DFT results

Task: estimate the r²SCAN-L result for a W dopant on a Sb site in lithium thioantimonate (space group I-42m, #121) (1 out of 8).
Answer: net spin moment of the cell 1 μB and largest spin moment on one atom 0.639 μB

Task: estimate the r2SCAN result for a Cd dopant on a Ga site (site 2 of 3) in Ga4InAgTe8 (space group C2, #5) (25% Cd substitution) (remark: doubtful).
Answer: net spin moment of the cell 0.490 μB and largest spin moment on one atom 0.077 μB

Task: estimate the r²SCAN+D3(BJ) result for a Pt dopant on an Ag site in AgNCO (space group P21/m, #11) (1 out of 8).
Answer: net spin moment of the cell 1 μB and largest spin moment on one atom 0.331 μB

Task: estimate the HSE12 result for a neutral In vacancy defect (6-fold site) in In4SnMnS8 (space group R3m, #160) (28 atoms/cell) (remark: not the ground state).
Answer: net spin moment of the cell 8.807 μB and largest spin moment on one atom 4.154 μB

Task: estimate the MGGAC result for an Ag dopant on a Lu site in zircon-type lutetium orthovanadate (space group I41/amd, #141) (1 out of 6).
Answer: net spin moment of the cell 2.031 μB and largest spin moment on one atom 0.667 μB

Task: estimate the vdW-DF-cx result for a Ge dopant on a Te site in B8 magnesium telluride (4.17% Ge substitution).
Answer: net spin moment of the cell 2 μB and largest spin moment on one atom 0.851 μB

Q: What does MS-PBEl give for an In dopant on a Nb site in double perovskite strontium aluminum niobate (1 out of 4) (remark: doubtful: the moment doesn't fit the electron count, so bands are partly filled on this k-mesh)?
A: The net spin moment of the cell is 1.546 μB and the largest spin moment on one atom is 0.123 μB.

Q: What does LDA give for a Sc dopant on a Mg site in Mo3MgS4 (space group P-1, #2) (1 out of 4) (remark: doubtful: the moment doesn't fit the electron count, so bands are partly filled on this k-mesh)?
A: The net spin moment of the cell is 0.779 μB and the largest spin moment on one atom is 0.298 μB.